First-principles data

Li2Ca2(CO3)3 (space group C2)
functional: r2SCAN
highest vibration at Γ, without the longitudinal shift: 1479 cm⁻¹
frequency of the strongest infrared line: 1403 cm⁻¹
share of the strongest infrared line in the strength of all: 21 %
strength of the strongest infrared line: 2327 km/mol per formula unit
strength per volume of all the infrared lines: 61.86 km/mol per Å³